{"compound": "ZrBe5", "space_group": "P6/mmm, no. 191", "method": "r2SCAN", "formation energy [eV/atom]": -0.27}
{"compound": "LiSrSF", "space_group": "P4/nmm, no. 129", "method": "PBEsol", "formation energy [eV/atom]": -2.55}
{"compound": "Ga5N4Sb", "space_group": "Cm, no. 8", "method": "HSE06", "formation energy [eV/atom]": -0.15}
{"compound": "eta-Ti3N2", "method": "r2SCAN", "formation energy [eV/atom]": -1.32}